DFT results

cleavage of the Si–N bond in the silicon nitride model cluster Si(NHSiH₃)₂(OH)-NHSiH₃ by aqueous OH⁻ in the presence of N(CH₃)₄⁺, 3 further explicit waters, etchant at 1 mol/L, its parts already together, associative path by ωB97M-V/SMD//B3LYP-D4 (remark: this method missed its lab check; the change with temperature is unreliable; ωB97M-V's Si-N barriers are far below those from measured etch rates) → activation free energy at 80 °C (largest rise from the reactants or any earlier minimum) 63.8 kJ/mol, log10 of the reaction rate per bond in 1/s from the Eyring equation at 80 °C with the preassociated etchant complex at 1 M 3.4